orthorhombic SrBi2Nb2O9, La_Sr by r²SCAN with HSE06 band edges (remark: further charges may be stable) → unpaired electrons (charge +1) 0.00, unpaired electrons (charge 0) 1
MgHg4S5 (I-4m2, tetragonal), (1110)-oriented surface, MgHg4S5-terminated, with MgHg4S5 beneath, from the bulk band edges by hybrid DFT (HSE06) → ionization energy 6.2 eV
diamond cubic Si, O_i–Pt_Si complex by hybrid DFT (HSE06) → transition level above valence band (+1/0) 0.08 eV, transition level below conduction band (+1/0) 1.06 eV, transition level above valence band (0/-1) 0.92 eV, transition level below conduction band (0/-1) 0.22 eV
Gd5Au2Sb (I4/mcm, tetragonal), (001)-oriented surface, terminated by 2 Gd, with GdAu2 beneath by DFT (r2SCAN) → work function 3.0 eV
Al2Mo3O12 (Pbcn, orthorhombic), (100)-oriented surface, O-terminated, with O and MoO beneath, from the bulk band edges by DFT (r2SCAN) → ionization energy 8.8 eV
CoC8O4F4·4H2O (P-1), (101) surface, ending in H (out of OH) over O (out of OH) and H, from the bulk band edges by hybrid DFT (HSE06) → electron affinity 2.5 eV
CsLiBaP2O7 (P21/c), (001) surface, ending in Cs over O by DFT (r2SCAN) → outer atoms move out from slab middle (Cs) -0.29 Å
Ba2LaAg5S6 (C2/m), Y on Ba's site by DD-RSH-CAM → transition level above valence band (+1/-1) 2.42 eV, transition level below conduction band (+1/-1) 0.24 eV
Heusler Fe2TiSi, As_Si, under the most favorable growth conditions for the defect by r²SCAN with HSE06 band edges → formation energy with Fermi level in mid gap 1.44 eV
SrYAgS3 (Pnma, orthorhombic), Va_S, 4c position, (x, y, z) = (0.12, 0.25, 0.87) by r²SCAN with HSE06 band edges (remark: further charges may be stable) → zero phonon line (electron capture at charge +2) 1.67 eV, relaxation energy (electron capture at charge +2) 0.64 eV, mean phonon energy (electron capture at charge +2) 19 meV, classical barrier to nonradiative capture (electron capture at charge +2) 0.42 eV, emission peak if radiative (electron capture at charge +2) 1.03 eV, emission width at 300 K (electron capture at charge +2) 0.44 eV
ScTiSbO6 (P-31c, trigonal), F_O by r²SCAN with HSE06 band edges → transition level above valence band (+1/0) 3.62 eV, transition level below conduction band (+1/0) 0.81 eV, transition level above valence band (0/-1) 3.80 eV, transition level below conduction band (0/-1) 0.63 eV
A-type La2O3, H_i–Sr_La complex by hybrid DFT (HSE06) (remark: the host may rearrange around Sr_La–H_i(+1); the host may rearrange around Sr_La(+1)) → binding energy (positive if they attract) (Fermi level at the host's own trapped hole's level) 0.25 eV
Al4CO4 (Cmc21, orthorhombic), (010)-oriented surface, terminated by O (out of CO), with C (out of CO) and 2 Al beneath, from the bulk band edges by hybrid DFT (HSE06) → ionization energy 8.0 eV
karrooite (MgTi2O5) (Cmcm, orthorhombic), Mg_i, under the most favorable growth conditions for the defect by r²SCAN with HSE06 band edges (remark: further charges may be stable) → formation energy with Fermi level in mid gap -1.69 eV
zircon (ZrSiO4), Va_Si–F_O complex by hybrid DFT (HSE06) (remark: F_O–v_Si can rearrange into a lower defect) → transition level above valence band (0/-3) 2.65 eV, transition level below conduction band (0/-3) 3.80 eV
6H-perovskite Ba3CaSb2O9, (100)-oriented surface, terminated by 2 O, with O beneath, from the bulk band edges by hybrid DFT (HSE06) → electron affinity 1.9 eV